[RPBE//rev-vdW-DF2] the reaction N2H4* → 2 NH2* on Rh(111) precovered with 1.9 (EtCp) per nm², 1.57 nm² cell (remark: not checked against measurements): reaction energy (each species adsorbed separately) = -0.67 eV
[r²SCAN+rVV10//rev-vdW-DF2] reaction Ta(NH2)Cp2* + H* → Ta(NH2)(Cp)* + CpH* on N-terminated ε-TaN(10-11) (remark: this method puts whole depositions too far uphill): reaction energy (each species adsorbed separately) = -0.49 eV
[rev-vdW-DF2] elementary step NH3(ads) + F(ads) → NH2(ads) + HF(ads) on tetragonal MoSi2(110) (Mo/Si termination) (remark: not checked against measurements): reaction energy (each species adsorbed separately) = 1.01 eV
[optB88-vdW//rev-vdW-DF2] transfer of one chlorine atom from Al(CH3)2Cl* to the surface, leaving Al(CH3)2*, on Al/Ni-terminated NiAl(110) with Ni preadsorbed at an areal density of 22.4 nm⁻², 0.94 nm² cell (remark: this method puts whole depositions too far uphill; the surface itself rearranges; the program warned about an electronic state; the layer rearranges into a higher form than its reference, and a lower one may exist; an adsorbed state may be short-lived; the layer rearranges into a lower form than its reference): reaction energy (each species adsorbed separately) = 0.12 eV
[r²SCAN+rVV10//rev-vdW-DF2] the reaction CF3C(O)2CHC(CF3)O* → CF3C(O)2CC(CF3)O* + H* on Ir(100) (remark: not checked against measurements): reaction energy (each species adsorbed separately) = -0.34 eV
[rev-vdW-DF2] Al(CH3)ClI* dissociation to Al(CH3)Cl* + I* on the (110) face of Al-terminated D0₂₃ (ZrAl3-type) ZrAl3 (remark: this method puts whole depositions too far uphill): reaction energy (each species adsorbed separately) = -0.18 eV
[rev-vdW-DF2 on r²SCAN+rVV10 geometries] hydrogenated amorphous silicon carbide (SiC:H) with 42% H (modelled as Si40C44H60), reaction Si-H + CH3OH → Si-OCH3 + H2 of one molecule with one Si-H bond, at one 1.48 Å bond picked as typical, with the attacked Si bonded to 1 H, 1 C and 2 Si, and the leaving H to 1 Si (remark: the same calculation in r2SCAN+rVV10 missed its lab check on reaction energies; the glass is a bond-switching model): reaction energy (from the free gas and the empty glass, with the by-product removed to the gas, negative if favourable) = 0.32 eV
[r²SCAN+rVV10//rev-vdW-DF2] dissociation of adsorbed SiIOCH3 into adsorbed CH3O and SiI on Si-terminated ZrSi2(021) (lattice parameters c < a < b) (remark: not checked against measurements): reaction energy (each species adsorbed separately) = -0.80 eV